Computed values

La<sub>5</sub>Fe<sub>2</sub>Al<sub>3</sub> in Cmcm by PBE -> magnetic moment 0.21 μ_B/atom